Calculated properties

According to ωB97X-D3(BJ), the gas-phase protolysis WH2Cp2 + (CH3)2NNH2 → WH(CH3N(CH3)NH)Cp2 + H2 has a r_W–N (new bond in product 1) of 2.04 Å, a Mayer bond order of the new W-N bond in the first product of 0.98, a q_Hirshfeld(W) in product 1 of 0.31 e, a distance between the two newly bonded H atoms in the second product of 0.76 Å and a Mayer bond order of the new H-H bond in the second product of 1.00.